Computed values

Formula  Symmetry  System  Method  Remark  Result
Ag  Fm-3m  off-center O on the Ag site  r2SCAN  not checked against measurements  relative formation energy of O (most stable site = 0) 0.44 eV
gaseous NiO2  -  name: nickel dioxide  ωB97M-V without VV10//ωB97X-D3(BJ)  not checked against measurements; a ground state's spin is unsure  average static electronic dipole polarizability 4.96 Å³